Within LAK on r²SCAN geometries, an H atom (neighbours Zn at 1.55 Å (which has 2 O); nearest O at 2.74 and 2.77 Å) at an O vacancy holding one H (charge 0; as H on metal; the missing O was bonded to 1 In, 1 Ga and 1 Zn; nearest metals Zn at 2.1 Å, Ga at 2.2 Å, In at 2.3 Å, Zn at 2.8 Å and In at 3.0 Å) in amorphous InGaZnO4 of low density (5.24 g/cm³) (remark: a learned potential made the glass; this form is never the stable one in HSE06) is found to have a N_s↑ − N_s↓ in the atom's PAW sphere of 0.017 electrons.
the gas-phase bond fission of GaH(NH2)2 yielding Ga(NH2)2 + H was studied in B2GP-PLYP-D3(BJ)//ωB97X-D3(BJ) (remark: not checked against measurements), where its BDE at 0 K equals 3.49 eV.
Within ωB97X-D3(BJ), gaseous AgCp (name: (cyclopentadienyl)silver) is found to have a ZPE of 2.234 eV.
Within r²SCAN+rVV10//rev-vdW-DF2, C adlayer on the Ru(0001) surface (in-plane cell area 1.02 nm²) is found to have an average formation energy per adsorbate at a coverage of 1.0 nm⁻², relative to gas-phase CH4 and H2 of 1.13 eV, an average formation energy per adsorbate at a coverage of 3.9 nm⁻², relative to gas-phase CH4 and H2 of 1.30 eV, an average formation energy per adsorbate at a coverage of 5.9 nm⁻², relative to gas-phase CH4 and H2 of 1.54 eV, an average formation energy per adsorbate at a coverage of 7.9 nm⁻², relative to gas-phase CH4 and H2 of 1.77 eV, an average formation energy per adsorbate at a coverage of 9.8 nm⁻², relative to gas-phase CH4 and H2 of 2.02 eV and an average formation energy per adsorbate at a coverage of 11.8 nm⁻², relative to gas-phase CH4 and H2 of 2.28 eV.